* PbGe15 (space group No. 156): DFT (PBE) average DOS within approximately ±0.4 eV of the Fermi level 0.083 states/eV per atom
* WMoP2I2 (space group No. 26), -1% uniaxial strain parallel to [001]: rev-vdW-DF2 average DOS within approximately ±0.4 eV of the Fermi level 0.603 states/eV per atom, strain energy 0.513 meV/atom, uniaxial stress (+ tensile, − compressive) -1.019 GPa